Simulation summary

PBEsol on r2SCAN geometries gives Mn migration by the vacancy mechanism in V2AlC [P63/mmc] (on Al's site, paired with a vacancy of Al) a magnetic moment of Mn in the lowest-energy state of 2.82 μB. r2SCAN on r2SCAN+rVV10 geometries predicts that the reaction Ge-Se + HCl → Ge-Cl + H-Se of one molecule with one Ge-Se bond in a-GeSe (one site chosen for a low TS energy: bond length 2.41 Å, Ge under attack bound to 1 Se and 3 Ge, departing Se bound to 2 Ge, ∠Ge–Se–Ge = 113°) (remark: the same calculation in r2SCAN+rVV10 missed its lab check on reaction energies; a learned potential made the glass; the attacked bond doesn't fully break) has an overall reaction energy from the free gas molecule and guest-free glass to the product (negative if downhill) of 0.37 eV. HSE06//r2SCAN+rVV10 gives the reaction O(surface) + 1/2 S2(g) → S(surface) + 1/2 O2(g) on initially bare α-quartz SiO2(0001), closed by siloxane bridges, after replacing 3.5 O per nm² by S (1.44 nm^2 surface supercell) (remark: not checked against measurements) a mean reaction energy between zero coverage and this coverage of 2.95 eV. r2SCAN+rVV10 on rescaled r2SCAN geometries predicts that interstitial Br in RhAl [Pm-3m] (under 1 bar each of HBr and H2, if no compound forms) (remark: not checked against measurements; the small cell strains the interstitial, raising its energy) has a log10 of the bromine solubility (atoms per host atom) at 100 °C of -139.8, a log10 of the bromine solubility (atoms per host atom) at 400 °C of -79.6 and a log10 of the bromine solubility (atoms per host atom) at 800 °C of -51.6. LDA on r2SCAN+rVV10 geometries gives an (010)-oriented 180° domain boundary in polar orthorhombic Hf0.5Zr0.5O2, space group Pca2_1 (with the tetragonal pattern kept and the polar layers in register, cations ordered in planes that alternate along c, at -3% biaxial strain across the polar axis) (remark: not checked against measurements; may be far too low, as this method favours a form midway through the step) a domain-wall migration barrier for a one-step shift of the whole wall, with O staying in its cation tetrahedron of 79.6 mJ/m². r2SCAN on HSE06 geometries gives C on N's site next to Mg on B's site in BN [F-43m] (charge +1, spin 1/2, about C1 symmetry, nucleus: B with 4 N at 1.52 to 1.58 Å, 1.52 Å from the atom with the most spin) (remark: probably depends on the cell's size) an e²qQ/h for ¹¹B of 0.37 MHz and a local spin population from Voronoi analysis of -0.005 electrons. harmonic transition-state theory on optB88-vdW//rev-vdW-DF2 gives the reaction IrCp(CO)2* → Ir(CO)2* + (Cp)* on Ir(111) precovered with 5.6 NH per nm² (1.61 nm² cell) (remark: the same calculation in rev-vdW-DF2 missed its lab check on clean surfaces' barriers; the layer has a lower arrangement that the search missed; the barrier may be too high, as the path starts above the reactants' lowest state; counts from the reactant's rearranged layer; the top may be too high, as its layer is in a higher form than the reactant's; the search may have missed a lower arrangement of the layer; no saddle was found on the path; may be too fast, as any rise to the separated fragments isn't counted) a log10(reaction probability per collision from the gas) at 300 °C, site blocking by the layer ignored of -4.8. HSE06 on r2SCAN geometries gives an O atom (bonded to 3 Ga at 1.84 to 1.95 Å) in a-GaZnO (Ga:Zn = 5:1) (melt-quench model no. 6, without defects) (remark: such values missed their lab check; a learned potential made the glass) a C_Q(¹⁷O) of 5.77 MHz. HSE06 gives the Be-H pair (Be_{Ga}–H_{i}) in β-gallium sesquioxide [C2/m] (minimum-energy configuration at every charge state) (remark: the supercell may bias an open shell's anisotropy; not checked against measurements) a defect level E(+1/0) − E_v, hydrostatic strain with ΔV/V₀ = -1.5% of 0.543 eV, a defect level E(+1/0) − E_v, hydrostatic strain with ΔV/V₀ = +1.5% of 0.614 eV, a CTL (+1/0) referenced to the valence band edge, -2% in-plane biaxial strain on (001) of 0.380 eV, a CTL (+1/0) referenced to the valence band edge, +2% in-plane biaxial strain on (001) of 0.688 eV, a (+1/0) charge transition level above the VBM at -1% strain under uniaxial stress along [100] of 0.536 eV and a (+1/0) charge transition level above the VBM at +1% strain under uniaxial stress along [100] of 0.622 eV. ωB97M-V with measured sublimation enthalpies and rev-vdW-DF2's formation energy of the solid predicts that the reaction TiCpCl3(g) + 1/2 Si2Cl6(g) + 7/2 H2(g) → TiSi(s) + CpH(g) + 6 HCl(g) (remark: this method missed its lab check) has a ΔH(298 K) of reaction of 4.57 eV. r2SCAN on HSE06 geometries gives Mg on Si's site next to Mg on Si's site in 4H-SiC [P63mc] (4H polytype, charge +1, spin 5/2, on the hexagonal site of Si and the quasi-cubic site of Si, about Cs symmetry, nucleus: Mg with 4 C at 2.08 to 2.13 Å, part of the defect, 2.08 Å from the atom with the most spin, mean of 2 alike) (remark: the isotropic part lacks core polarization) an A_iso(²⁵Mg) of 2.95 MHz and an axial component b of the ²⁵Mg hyperfine tensor (A_∥ = A_iso + 2b) of 0.42 MHz. RPBE on r2SCAN geometries predicts that Re in an interstitial position (Re_{i}) in TiSi2 (titanium disilicide) [Fddd] (remark: not checked against measurements; it pushes an atom of Ti off its site) has a solution energy of Re relative to bulk Re of 2.86 eV. PBEsol + Kubo-Greenwood gives vacancies created by randomly removing Al atoms in Nb3Al (triniobium aluminide) [Pm-3n] (6.2 defects per 100 lattice sites, i.e. 25% of the Al sublattice, static lattice, directionally averaged) (remark: the lattice partly rebuilt itself on relaxing; not fully relaxed) a ρ_res of 81.8 μΩ-cm and a residual electrical resistivity normalized by defect concentration of 13 μΩ cm per % of sites. ωB97M-V/SMD//B3LYP-D4 with no outer waters gives the aqueous [Co(C5H7O2)2(H2O)2] complex (octahedral, quartet, ligand bound by 4 carbonyl O; ligand, in any protonation state: acetylacetonate) an IAO charge on Co of 1.39 e, a mean intrinsic atomic orbital charge per acetylacetonate ligand of -0.76 e, a mean IAO charge of the aqua ligands of 0.07 e, a most positive H atomic charge (IAO) of 0.427 e and an unpaired spin population on the Co atom of 2.77. detailed balance with unit sticking on rev-vdW-DF2 predicts that N2 adsorbed on Al/Cu-terminated η2-CuAl(001) (axes b < c < a) (remark: this method missed its lab check on binding energies) has a log10 of the desorption rate constant in s⁻¹ at 200 °C of 13.0, a log10 of the desorption rate constant in s⁻¹ at 300 °C of 13.3 and a log10 of the desorption rate constant in s⁻¹ at 400 °C of 13.4. r2SCAN+rVV10 predicts that the etch step (*Si)SiF3 + Br(g) → *Si• + SiBrF3(g) (Br• breaking the last Si-Si back bond; once the site has reacted with 2 F2) on Si(110), with one F on each top Si atom (1.25 nm² cell) (remark: without the halogen atom's spin-orbit coupling) has a ZPVE correction to the saddle-point energy relative to isolated reactants of -0.02 eV, a ZPE contribution to the adsorption energy of the unreacted adsorbed state of 0 eV and a zero-point energy correction to the reaction energy, from separated reactants to separated products of -0.01 eV.